| compound | symmetry | case | functional | remark | result |
|---|---|---|---|---|---|
| orthorhombic CaLu$_{2}$O$_{4}$ (100) | Pnma | top layer Ca, then O, from the bulk band edges | r²SCAN | - | electron affinity 0.39 eV |
| cubic Ga$_{4}$In$_{3}$Sr$_{11}$ (100) | Fm-3m | top layer 4 Sr, then 4 Sr and 4 Ga | r²SCAN | - | work function 2.41 eV |
| double perovskite barium indium tantalate (100) | - | top layer O, then 2 Ba, from the bulk band edges | HSE | - | ionization potential 4.90 eV |
| tetragonal AlFe$_{5}$Ti$_{4}$ (100) | P4/mmm | top layer 5 Fe, then Ti$_{4}$Al | r²SCAN | - | work function 4.02 eV |
| delta-germanium disulfide (101) | - | top layer S, then S and Ge | r2SCAN+rVV10 | - | filled surface states above valence top 0.47 eV; empty surface states below conduction bottom 0.26 eV; tensile surface stress averaged over directions 0.0 N/m |
| tetragonal BaCa$_{4}$Cu$_{2}$N$_{4}$ (001) | P4/ncc | top layer 4 Ca, then 4 N, from the bulk band edges | r²SCAN | - | electron affinity 1.74 eV |
| vanadium dioxide(B) | - | - | r²SCAN | - | nearest neighbours (V–O) 1.64 Å |
| rhombohedral ordered ZnTe$_{0.5}$Se$_{0.5}$ | R3m | Al on the Zn site (AlZn), Wyckoff 3a (0, 0, 0), at the chemical potential limit that most favors the defect | r2SCAN+rVV10 with HSE06 band edges | - | formation energy with Fermi level in mid gap 0.05 eV |
| tetragonal BeTe$_{2}$Zn (110) | I-42d | top layer Te, then ZnBe, from the bulk band edges | HSE | - | ionization potential 5.66 eV |
| Hf3Ge2 | P4/mbm | dilute Ga solute | r²SCAN | it replaces Ge | heat of solution at saturation 0.10 eV; change of volume 0.7 Å³ per solute atom |
| tetragonal Ba$_{2}$F$_{2}$O$_{2}$Zn (110) | I4/mmm | top layer half a layer of O, then Ba$_{2}$ZnF$_{2}$ | r²SCAN | - | tensile surface stress averaged over directions -0.2 N/m |
| GaAl2N3 | Cc | N on Al's site, site 4a at 0.5 0.08 0.5 | r2SCAN with HSE06 band edges | further charges may be stable | unpaired electrons (charge +2) 0.00; unpaired electrons (charge +1) 1; unpaired electrons (charge -1) 1; unpaired electrons (charge -2) 0.00 |